DFT results

Formula; System; Method; Remark; Result
amorphous oxide of In and Zn in the atomic ratio 1:1; O atom (neighbours Zn at 2.11 Å (which has 4 O), In at 2.14 Å (6 O), In at 2.23 Å (5 O), In at 2.26 Å (5 O)), pristine structure from quench run 7; r2SCAN; "not checked against measurements; a learned potential made the glass"; initial-state O 1s binding-energy shift (relative to its element's mean in the defect-free film) 0.43 eV
amorphous oxide of In and Zn in the atomic ratio 1:3; "O atom (bonded to 2 In and 1 Zn; to 3 In and 1 Zn without the defect; 1.34 Å from the defect) at interstitial H (charge +1; as a hydroxyl; nearest metals Zn at 2.4 Å, Zn at 2.5 Å, In at 2.6 Å, In at 2.7 Å and In at 2.7 Å)"; r2SCAN; "not checked against measurements; a learned potential made the glass; without the cell's charged background, about 0.2 eV higher per unit of positive charge; with the core hole its sign may differ"; "initial-state O 1s binding-energy shift (relative to its element's mean in the defect-free film) 0.04 eV; initial-state O 1s binding-energy shift (relative to the same atom without the defect) 0.00 eV"
amorphous oxide of In and Zn in the atomic ratio 2:1; "O atom (bonded to 3 In; 2.64 Å from the defect) at an O vacancy holding two H (charge 0; as two H on metals; the missing O was bonded to 4 In; nearest metals In at 1.7 Å, In at 2.4 Å, In at 2.4 Å, In at 2.8 Å and Zn at 3.7 Å)"; r2SCAN; "not checked against measurements; a learned potential made the glass; includes a lasting rearrangement of the glass; with the core hole its sign may differ"; "initial-state O 1s binding-energy shift (relative to its element's mean in the defect-free film) -0.36 eV; initial-state O 1s binding-energy shift (relative to the same atom without the defect) 0.47 eV"
amorphous multicomponent oxide with In, Ga and Zn cations in a mole ratio of 2:3:1; "O atom (bonded to 1 In and 2 Ga; 3.29 Å from the defect) at an O vacancy holding two H (charge +2; as one H on metal and a hydroxyl; the missing O was bonded to 1 In and 2 Ga; nearest metals Ga at 1.8 Å, In at 2.2 Å, Ga at 2.5 Å, Ga at 3.4 Å and Ga at 3.8 Å)"; r2SCAN; "not checked against measurements; a learned potential made the glass; without the cell's charged background, about 0.2 eV higher per unit of positive charge; with the core hole its sign may differ"; "initial-state O 1s binding-energy shift (relative to its element's mean in the defect-free film) -0.27 eV; initial-state O 1s binding-energy shift (relative to the same atom without the defect) -0.04 eV"
amorphous oxide of In and Ga in the atomic ratio 1:1; "O atom (bonded to 2 In and 1 Ga; to 3 Ga without the defect; 2.49 Å from the defect) at an O vacancy with one H 2.1 Å away (charge -1; as H on metal; the missing O was bonded to 3 Ga; the metals nearest to the vacant site are Ga at 1.7 Å, In at 1.7 Å, Ga at 2.7 Å, Ga at 3.3 Å and Ga at 3.4 Å)"; r2SCAN; "not checked against measurements; a learned potential made the glass; metals trap two of the electrons, and in HSE06 such forms are almost never as stable as charge +1; includes a lasting rearrangement of the glass; without the cell's charged background, about 0.2 eV higher per unit of positive charge; with the core hole its sign may differ"; "initial-state O 1s binding-energy shift (relative to its element's mean in the defect-free film) -0.50 eV; initial-state O 1s binding-energy shift (relative to the same atom without the defect) -0.66 eV"
amorphous oxide of Ga and Zn in the atomic ratio 1:5; "O atom (bonded to 1 Ga and 2 Zn; 3.92 Å from the defect) at interstitial H (charge +1; as a hydroxyl; nearest metals Zn at 2.3 Å, Zn at 2.3 Å, Zn at 2.5 Å, Zn at 2.6 Å and Zn at 2.6 Å)"; r2SCAN; "not checked against measurements; a learned potential made the glass; without the cell's charged background, about 0.2 eV higher per unit of positive charge; with the core hole its sign may differ"; "initial-state O 1s binding-energy shift (relative to its element's mean in the defect-free film) -0.20 eV; initial-state O 1s binding-energy shift (relative to the same atom without the defect) 0.05 eV"
amorphous In-Ga oxide (In:Ga = 1:5); "O atom (bonded to 3 Ga; 3.22 Å from the defect) at an O vacancy holding one H (charge +1; as H on metal; the missing O was bonded to 3 Ga; nearest metals Ga at 1.9 Å, Ga at 2.1 Å, Ga at 2.4 Å, Ga at 3.4 Å and Ga at 3.6 Å)"; r2SCAN; "not checked against measurements; a learned potential made the glass; includes a lasting rearrangement of the glass; without the cell's charged background, about 0.2 eV higher per unit of positive charge; with the core hole its sign may differ"; "initial-state O 1s binding-energy shift (relative to its element's mean in the defect-free film) 0.20 eV; initial-state O 1s binding-energy shift (relative to the same atom without the defect) 0.12 eV"
amorphous Ga-Zn oxide (Ga:Zn = 1:2); "O atom (bonded to 1 Ga and 3 Zn; 3.42 Å from the defect) at an O vacancy with one H 4.0 Å away (charge -1; as H on metal; the missing O was bonded to 1 Ga and 2 Zn; the metals nearest to the vacant site are Zn at 1.4 Å, Zn at 1.7 Å, Ga at 2.1 Å, Ga at 3.1 Å and Zn at 3.2 Å)"; r2SCAN; "not checked against measurements; a learned potential made the glass; metals trap two of the electrons, and in HSE06 such forms are almost never as stable as charge +1; without the cell's charged background, about 0.2 eV higher per unit of positive charge; with the core hole its sign may differ"; "initial-state O 1s binding-energy shift (relative to its element's mean in the defect-free film) 0.42 eV; initial-state O 1s binding-energy shift (relative to the same atom without the defect) -0.25 eV"
amorphous oxide of In and Ga in the atomic ratio 2:1; "O atom (bonded to 2 In and 2 Ga; 3.95 Å from the defect) at interstitial H (charge +1; as a hydroxyl; nearest metals Ga at 2.5 Å, In at 2.7 Å, In at 2.8 Å, Ga at 3.1 Å and In at 3.1 Å)"; r2SCAN; "not checked against measurements; a learned potential made the glass; includes a lasting rearrangement of the glass; without the cell's charged background, about 0.2 eV higher per unit of positive charge; with the core hole its sign may differ"; "initial-state O 1s binding-energy shift (relative to its element's mean in the defect-free film) 0.40 eV; initial-state O 1s binding-energy shift (relative to the same atom without the defect) -0.08 eV"
amorphous multicomponent oxide with In, Ga and Zn cations in a mole ratio of 1:4:1; "O atom (bonded to 1 In and 2 Ga; to 3 Ga without the defect; 2.30 Å from the defect) at an O vacancy (charge +2; the missing O was bonded to 3 In and 1 Ga; nearest metals In at 2.4 Å, In at 2.5 Å, In at 2.5 Å, Ga at 2.5 Å and Ga at 3.2 Å)"; r2SCAN; "not checked against measurements; a learned potential made the glass; includes a lasting rearrangement of the glass; without the cell's charged background, about 0.2 eV higher per unit of positive charge; with the core hole its sign may differ"; "initial-state O 1s binding-energy shift (relative to its element's mean in the defect-free film) -0.21 eV; initial-state O 1s binding-energy shift (relative to the same atom without the defect) -0.26 eV"
amorphous oxide of Ga and Zn in the atomic ratio 2:1; "O atom (bonded to 2 Ga and 1 Zn; 2.96 Å from the defect) at an O vacancy holding one H (charge +1; as H on metal; the missing O was bonded to 3 Ga; nearest metals Ga at 1.8 Å, Ga at 1.9 Å, Ga at 2.9 Å, Ga at 3.5 Å and Zn at 3.5 Å)"; r2SCAN; "not checked against measurements; a learned potential made the glass; without the cell's charged background, about 0.2 eV higher per unit of positive charge; with the core hole its sign may differ"; "initial-state O 1s binding-energy shift (relative to its element's mean in the defect-free film) -0.41 eV; initial-state O 1s binding-energy shift (relative to the same atom without the defect) 0.16 eV"
a-InGaZnO4 cooled at a rate of 3 × 10¹² K/s; "O atom (bonded to 1 In and 2 Ga; 2.58 Å from the defect) at an O vacancy with one H 2.3 Å away (charge -1; as H on metal; the missing O was bonded to 2 In and 1 Ga; the metals nearest to the vacant site are Ga at 1.4 Å, In at 1.8 Å, In at 2.2 Å, Ga at 3.3 Å and Zn at 3.5 Å)"; r2SCAN; "not checked against measurements; a learned potential made the glass; metals trap two of the electrons, and in HSE06 such forms are almost never as stable as charge +1; without the cell's charged background, about 0.2 eV higher per unit of positive charge; with the core hole its sign may differ"; "initial-state O 1s binding-energy shift (relative to its element's mean in the defect-free film) 0.06 eV; initial-state O 1s binding-energy shift (relative to the same atom without the defect) -0.07 eV"